Computed values

Calculations on monoclinic barium lanthanum tungsten oxide BaLa2WO7 (P21/c, #14) with r2SCAN yield a mean phonon frequency ⟨ω⟩ for Ba atoms of 102 1/cm, a mean phonon frequency ⟨ω⟩ for La atoms of 137 1/cm, a mean phonon frequency ⟨ω⟩ for W atoms of 188 1/cm and a mean phonon frequency ⟨ω⟩ for O atoms of 395 1/cm.